## reaction Ru(tmm)(CO)* → Ru(tmm)* + CO* on Ru(10-11), tmm: trimethylenemethane
rev-vdW-DF2 results
Ru-C distance in the transition state (breaking bond): 2.28 Å
magnitude of the transition state's imaginary frequency (rigid slab): 68 cm-1
net Bader charge on the adsorbate in the transition state: -0.65 e
zero-point correction to the forward barrier: 0.00 eV